Simulation summary

Q: What does PBEsol give for Ti2CrIr2CuGa2 [P-4m2] (+0.5% strain applied along the [100] axis)?
A: The DOS near E_F (about ±0.2 eV) is 0.531 states/eV per atom, the spin polarisation near the Fermi level is -43.52 %, the maximum local spin moment is 1.310 Bohr magnetons, the E_strain is 0.169 meV atom⁻¹ and the σ (uniaxial, tension positive) is 1.048 GPa.

Task: estimate the SevenNet-0 (machine-learned potential) result for Ba2RuCdN [P4/mmm].
Answer: bulk modulus B_0 48 GPa